DFT results

According to TASK, an As vacancy near the interface of Al2O3 on In0.5Ga0.5As(110) (9.1 Å into the In0.5Ga0.5As from interface 2, the lower (110) face of In0.5Ga0.5As against Al2O3, at a site bonded to 2 Ga + 2 In) (remark: one site in one model; a metastable level in HSE06; the same calculation in HSE06 missed its lab check) has a Fermi level position above the In$_{0.5}$Ga$_{0.5}$As VBM where the stable charge state changes between +1 and 0 of 0.67 eV and a Fermi level position above the In$_{0.5}$Ga$_{0.5}$As VBM where the stable charge state changes between 0 and -1 of 0.46 eV.